Task: estimate the r²SCAN+rVV10 result for the reaction Si-H* + SiH3Cl → Si-Cl* + SiH4 on H-terminated Si(100)-(2×1), one H per surface dimer atom (1.18 nm² cell).
Answer: length of the new Si-Cl bond in the product 2.08 Å